Computed values

Task: estimate the r²SCAN+rVV10 result for the tetragonal (P42/nmc) phase of HfO$_2$ doped with Tb on 12.5% of cation sites, with 3.12% of the O sites vacant for charge compensation (σ = 0, single SQS configuration, Hf$_{28}$Tb$_4$O$_{62}$) (remark: the tetragonal cell is distorted, and is tetragonal only on average).
Answer: mean Bader charge on Tb atoms 2.22 e, mean Bader charge on Hf atoms 2.73 e and mean Bader charge on O atoms -1.38 e